compound; system; functional; remark; ¹¹⁵In quadrupole coupling C_Q (eQV_zz/h) [MHz]; EFG asymmetry parameter η
am-In2O3; "In atom (neighbours O at 2.06, 2.10, 2.15, 2.17 and 2.18 Å; nearest metal In at 2.93 Å; 2.42 Å from the defect) at an O vacancy (charge +2; the missing O was bonded to 4 In; nearest metals In at 2.4 Å, In at 2.4 Å, In at 2.4 Å, In at 2.5 Å and In at 3.1 Å)"; LAK on r2SCAN geometries; "such values missed their lab check, which had only other elements; a learned potential made the glass; the sign means little, as η is near 1"; -254; 0.94